| compound | symmetry | case | theory | result | experiment |
|---|---|---|---|---|---|
| O5 Ta1 V1 | Pm, No. 6 | external pressure of 12 GPa | LDA | density 6.997 g/cm³; mean distance from the V site to its 6 nearest neighbours 1.837 Å | - |
| CuAu-ordered Al₀.₅Ga₀.₅As | - | - | GGA-PBEsol | density 4.489 g/cm³; mean distance to the nearest neighbour 2.455 Å; lattice constant a 4.012 Å; lattice constant c 5.666 Å; mean distance from the As site to its 4 nearest neighbours 2.456 Å | - |
| Ga1 Pt6 Sb1 | P4/mmm, No. 123 | - | r²SCAN | density 17.90 g/cm³; mean distance to the nearest neighbour 2.779 Å; lattice constant a 3.984 Å; lattice constant c 7.959 Å; mean distance from the Sb site to its 12 nearest neighbours 2.849 Å | - |
| C1 Sn1 | P3m1, No. 156 | - | GGA-PBE | density 6.603 g/cm³; mean distance to the nearest neighbour 2.201 Å; lattice constant a 3.595 Å; lattice constant c 29.38 Å; mean distance from the Sn site to its 4 nearest neighbours 2.202 Å | - |
| Si8 Ta1 W3 | Cmmm, No. 65 | - | GGA-PBEsol | density 9.726 g/cm³; mean distance to the nearest neighbour 2.616 Å; lattice constant a 4.553 Å; lattice constant b 7.895 Å; lattice constant c 9.092 Å; mean distance from the Ta site to its 10 nearest neighbours 2.631 Å | - |
| ordered InTe₀.₂₅Se₀.₅S₀.₂₅ | P3m1, No. 156 | - | PBE+D3(BJ) | density 5.406 g/cm³; mean distance to the nearest neighbour 2.672 Å; lattice constant a 4.057 Å; lattice constant c 16.74 Å; mean distance from the In site to its 4 nearest neighbours 2.702 Å | - |
| As3 C1 Mo2 Nb2 | P3m1, No. 156 | - | GGA-PBEsol | density 8.618 g/cm³; mean distance to the nearest neighbour 2.439 Å; lattice constant a 3.178 Å; lattice constant c 13.54 Å; mean distance from the As site to its 6 nearest neighbours 2.572 Å | - |
| Hf3Si3N8 | Pm | - | GGA-PBE | density 6.382 g/cm³; mean distance to the nearest neighbour 1.828 Å; lattice constant a 8.171 Å; lattice constant b 3.169 Å; lattice constant c 8.228 Å; β of the conventional cell 116.7 ° | - |
| KLiTa2S6 | R3 | - | GGA-PBEsol | density 4.837 g/cm³; mean distance to the nearest neighbour 2.425 Å; lattice constant a 6.592 Å; lattice constant c 16.43 Å; mean distance from the S site to its first shell of neighbours 2.496 Å | - |
| Bi1 F2 K1 Sn2 | P6̄m2, No. 187 | external pressure of 2 GPa | GGA-PBEsol | density 6.982 g/cm³; mean distance to the nearest neighbour 2.749 Å; mean distance from the Bi site to its 6 nearest neighbours 3.353 Å | - |
| S1 Sn1 Te1 | F4̄3m, No. 216 | - | GGA-PBEsol | density 5.514 g/cm³; mean distance to the nearest neighbour 2.713 Å; lattice constant a 11.03 Å; mean distance from the Sn site to its 3 nearest neighbours 2.588 Å | - |
| B5 C1 Zr6 | C2/m, No. 12 | - | GGA-PBEsol | density 6.028 g/cm³; mean distance to the nearest neighbour 2.370 Å; lattice constant a 5.913 Å; lattice constant b 10.22 Å; lattice constant c 5.926 Å; β of the conventional cell 109.3 ° | - |
| Cs4WSeO6 | P3 | - | LDA | density 5.030 g/cm³; mean distance to the nearest neighbour 2.162 Å; lattice constant a 6.566 Å; lattice constant c 7.873 Å; mean distance from the Se site to its 3 nearest neighbours 1.710 Å | - |
| Ag1 In1 Se2 | I4₁/amd, No. 141 | - | r²SCAN | density 6.985 g/cm³; mean distance to the nearest neighbour 2.759 Å; lattice constant a 5.616 Å; lattice constant c 11.47 Å; shortest distance from Ag to another atom 2.811 Å | Ag1 In1 Se2 (chalcopyrite, I-42d): density 5.81 g/cm³ (X-ray) |
| As3 Ga1 In3 N1 | Pmm2, No. 25 | - | GGA-PBEsol | density 5.856 g/cm³; mean distance to the nearest neighbour 2.415 Å; lattice constant a 4.040 Å; lattice constant b 4.044 Å; lattice constant c 11.33 Å; mean distance from the N site to its 4 nearest neighbours 2.270 Å | - |
| Al2Cu | P4/mmm | - | GGA-PBEsol | density 4.082 g/cm³; mean distance to the nearest neighbour 2.495 Å; lattice constant a 4.088 Å; lattice constant c 2.861 Å; shortest distance from Cu to another atom 2.495 Å | Al2Cu (θ, tetragonal, I4/mcm): density 4.34 g/cm³ |